First-principles data

isotropic Eliashberg theory in PBEsol run on RaAcIrPt (space group P3m1, #156) finished: superconducting T_c within the isotropic approximation to Eliashberg theory = 0.0 K
r2SCAN+rVV10 run on silicon difluoride (space group Pnma, #62) finished: enthalpy of formation = -2.6 eV per atom
PBEsol, from the optical spectrum run on SrTl5 (space group Cmmm, #65), wavelength: 532, thickness: 10 finished: plasma frequency of the Drude term = 4.71 eV
r2SCAN+rVV10 run on PtIn2I6 (space group R-3, #148) finished: net magnetization = 0.0 μ_B/atom
r²SCAN run on LiNbO3-type magnesium metatitanate (space group R3c, #161) finished: electronic dielectric constant = 4.69, frequency of the softest optical mode at the Brillouin-zone center = 250 1/cm, highest zone-centre vibrational frequency including the LO shift = 834 1/cm
r²SCAN run on Cs2LiIrI6 (space group Fm-3m, #225) finished: net magnetization = 0.0 μ_B/atom
r²SCAN run on BaTe4O12 (space group Im-3, #204) finished: V/N = 14 Å^3/atom
r²SCAN run on tin(II) selenide (space group P213, #198) finished: CBM effective mass = 0.33 mₑ
GGA-PBEsol run on PbBi2S4 (space group R-3m, #166) finished: enthalpy of formation = -0.4 eV per atom
r2SCAN+rVV10 run on Li3Ge2Cl7 (space group P1, #1) finished: enthalpy of formation = -1.5 eV per atom
r2SCAN+rVV10 run on AgAuO3 (space group Cc, #9) finished: density = 9.26 g cm⁻³, energy relative to competing phases = 61 meV/atom, cohesive energy = 3.25 eV per atom
r²SCAN run on Mg(CN)2 (space group P-43m, #215) finished: V/N = 24 Å^3/atom